Computed values

Ta$_4$Cr$_3$ (P6/mmm)
functional: DFT (r2SCAN)
reflectance at 450 nm: 62 %
reflectance at 550 nm: 62 %
reflectance at 633 nm: 61 %
reflectance at 650 nm: 61 %

La$_3$Ga$_2$Si$_4$ (C2/m)
functional: DFT (r2SCAN)
reflectance at 450 nm: 42 %
reflectance at 550 nm: 50 %
reflectance at 633 nm: 53 %
reflectance at 650 nm: 54 %

ZrCoAl4 (Pmma)
functional: DFT (r2SCAN)
reflectance at 450 nm: 50 %
reflectance at 550 nm: 51 %
reflectance at 633 nm: 57 %
reflectance at 650 nm: 58 %

BaAg5Cd (I-4m2)
functional: DFT (r2SCAN)
reflectance at 450 nm: 59 %
reflectance at 550 nm: 74 %
reflectance at 633 nm: 77 %
reflectance at 650 nm: 77 %